First-principles data

- regular silicon-oxygen bond near the interface of amorphous Y₂O₃ on amorphous SiO₂, 0.7 Å into the amorphous SiO2 from interface 1, total charge 0, reaction: among the atoms of Si-O + a free H atom, a step that breaks Y-O, Y-O and Si-O and forms Y-O, Y-O, Y-O and O-H: RPBE (remark: one path at one site in one model; an end point may not be fully relaxed; may include a change elsewhere in the stack; not checked against measurements) initial-state total energy relative to the neutral site and atomic H in vacuum 0.47 eV, EFS relative to neutral site + free H atom -0.15 eV